When tetragonal Ba2CoAgC (#123) is calculated with HSE, the lowest optical-branch frequency at the BZ center (negative for an imaginary mode) is 33.69 cm-1.
When Ru2CoAl3 (P-3m1) is calculated with GGA-PBEsol, the volume per atom is 12.6 Å³ per atom.
We ran rev-vdW-DF2 on trigonal KCdTlCl6 (#149) and found that its average electron effective mass is 0.72 mₑ.
When trigonal SrLaAg2Si2 (#164) is calculated with GGA-PBEsol, the volume per atom is 23.5 Å³ per atom.
When hexagonal NaCdP (#187) is calculated with r²SCAN, the volume per atom is 24.2 Å³ per atom.
We ran r²SCAN+D4 on orthorhombic GaAl4As5 (#44) (remark: doubtful) and found that its average electron effective mass is 0.32 mₑ.
We ran GGA-PBEsol on Ba2IrZnO6 (Fm-3m) (-1% biaxial strain in the (001) plane) (remark: not the ground state) and found that its magnetization M is 0.27 μ_B/atom.
When ZrSn2Se6 (P-3m1) is calculated with HSE06+D3(BJ) (remark: without LO-TO splitting), the ω_max(Γ) is 274 cm-1.